* ordered Mg0.4Zn0.6O (#44), -0.75% equibiaxial strain in (001): PBEsol energy relative to the unstrained cell 0.456 meV/atom, mean in-plane stress, positive in tension -0.750 GPa
* ordered GeS0.5Te0.5 (#8), -2.4% [100] uniaxial strain: rev-vdW-DF2 energy relative to the unstrained cell 1.590 meV/atom, uniaxial stress, positive in tension -0.873 GPa
* In2TaVO8 (Amm2), +2.4% uniaxial strain along [010]: MACE-MPA-0 (machine-learned potential) energy relative to the unstrained cell 3.290 meV/atom, uniaxial stress, positive in tension 3.045 GPa
* TlGaTe2 (#140), -1.5% [001] uniaxial strain: PBEsol energy relative to the unstrained cell 1.302 meV/atom, uniaxial stress, positive in tension -0.914 GPa
* CsAg3O2 (#164), +0.8% equibiaxial strain in (0001): PBE energy relative to the unstrained cell 0.334 meV/atom, mean in-plane stress, positive in tension 0.276 GPa
* Ba2SrTi3O9 (#38), -1% equibiaxial strain in (001): PBEsol energy relative to the unstrained cell 3.109 meV/atom, mean in-plane stress, positive in tension -3.800 GPa
* ordered InTe0.5Se0.5, 2D slab, biaxially strained in plane by -1%: PBE energy relative to the unstrained cell 1.434 meV/atom, mean in-plane stress, positive in tension -0.586 N/m
* ordered MgS0.5Se0.5 (#115), -1% equibiaxial strain in (001): MACE-MPA-0+D3(BJ) (machine-learned potential) energy relative to the unstrained cell 0.717 meV/atom, mean in-plane stress, positive in tension -0.483 GPa
* Pb2SSe (P4/mmm), -2% uniaxial strain along [001]: PBE energy relative to the unstrained cell 4.593 meV/atom, uniaxial stress, positive in tension -2.648 GPa
* Sn7Si (P3m1), -0.75% biaxial strain in the (10-10) plane: GFN1-xTB (tight binding) energy relative to the unstrained cell 0.993 meV/atom, mean in-plane stress, positive in tension -0.639 GPa
* Li2Pt5Zn5 (Cmm2), -1% biaxial strain in the (001) plane: PET-MAD-S 1.6 (machine-learned potential) energy relative to the unstrained cell 2.109 meV/atom, mean in-plane stress, positive in tension -2.026 GPa
* PtNiGeSi (#6), +1% equibiaxial strain in (100): PET-OMat-S (machine-learned potential) energy relative to the unstrained cell 1.459 meV/atom, mean in-plane stress, positive in tension 1.587 GPa
* CdSnO3 (#12), +2% (001) biaxial strain, out-of-plane dimension fixed: LDA (remark: doubtful) energy relative to the unstrained cell 9.185 meV/atom
* Pb4SSeTe2 (#25), -1.6% equibiaxial strain in (010): PBEsol energy relative to the unstrained cell 7.536 meV/atom, mean in-plane stress, positive in tension -2.585 GPa
* α-PbO2-type SnO2 (Pbcn), +1% biaxial strain in the (010) plane: rigid-ion Morse (force field) energy relative to the unstrained cell 2.740 meV/atom, mean in-plane stress, positive in tension 3.677 GPa
* Bi2Te (#164), +0.75% equibiaxial strain in (0001): GFN1-xTB (tight binding) energy relative to the unstrained cell 0.728 meV/atom, mean in-plane stress, positive in tension 0.330 GPa
* Si5C3 (#6), -1% [100] uniaxial strain: PET-MAD-S 1.6 (machine-learned potential) energy relative to the unstrained cell 1.293 meV/atom, uniaxial stress, positive in tension -3.139 GPa
* CaCuP (#194), +1.5% equibiaxial strain in (0001): r2SCAN energy relative to the unstrained cell 4.966 meV/atom, mean in-plane stress, positive in tension 3.061 GPa
* ordered CdS0.5Se0.5 (#166), +1.6% equibiaxial strain in (0001): PET-OMat-S (machine-learned potential) energy relative to the unstrained cell 3.784 meV/atom, mean in-plane stress, positive in tension 1.672 GPa
* Pt2Hg2O7 (#227), +1% [001] uniaxial strain: PBE energy relative to the unstrained cell 0.620 meV/atom, uniaxial stress, positive in tension 1.698 GPa
* alpha-Si3N4 (#159), +0.8% equibiaxial strain in (10-10): PBE energy relative to the unstrained cell 1.843 meV/atom, mean in-plane stress, positive in tension 3.553 GPa
* SiO2 (P6222), -1% biaxial strain in the (0001) plane: Tersoff (force field) energy relative to the unstrained cell 0.927 meV/atom, mean in-plane stress, positive in tension -1.037 GPa
* AgNiCu2Al4 (#47), +1.5% equibiaxial strain in (001): PET-OMat-S (machine-learned potential) energy relative to the unstrained cell 1.039 meV/atom, mean in-plane stress, positive in tension 0.773 GPa
* Mg2Cu5 (#139), -1.5% equibiaxial strain in (001): PET-MAD-S 1.6 (machine-learned potential) energy relative to the unstrained cell 1.344 meV/atom, mean in-plane stress, positive in tension -1.031 GPa
* 24R-SiC (R3m), -1% biaxial strain in the (0001) plane: Vashishta (force field) energy relative to the unstrained cell 3.008 meV/atom, mean in-plane stress, positive in tension -4.762 GPa
* Cs2SnGeI6 (#83), -3% [001] uniaxial strain: LAK (remark: doubtful: it includes the strain energy of another functional's geometry) energy relative to the unstrained cell 8.320 meV/atom
* VHfTaC3 (P3m1), +1.5% biaxial strain in the (0001) plane: PET-OMAD-S (machine-learned potential) energy relative to the unstrained cell 7.360 meV/atom, mean in-plane stress, positive in tension 7.452 GPa
* Co3NiGeSi3 (R3), -1% biaxial strain in the (0001) plane: GFN1-xTB (tight binding) energy relative to the unstrained cell 1.565 meV/atom, mean in-plane stress, positive in tension -2.187 GPa
* ordered Ta1.5Nb1.5Ga (#25), -2% [100] uniaxial strain: PET-OMAD-S (machine-learned potential) energy relative to the unstrained cell 5.536 meV/atom, uniaxial stress, positive in tension -5.351 GPa
* ordered Sn0.125Si0.875 (#146), -1.5% equibiaxial strain in (11-20): PBEsol energy relative to the unstrained cell 5.235 meV/atom, mean in-plane stress, positive in tension -2.956 GPa
* TiO2-II (#60), -1% equibiaxial strain in (001): GFN1-xTB (tight binding) energy relative to the unstrained cell 1.412 meV/atom, mean in-plane stress, positive in tension -2.497 GPa
* ordered Mg0.75Zn0.25O (#123), -1.2% [001] uniaxial strain: PET-OMat-S (machine-learned potential) energy relative to the unstrained cell 0.882 meV/atom, uniaxial stress, positive in tension -2.467 GPa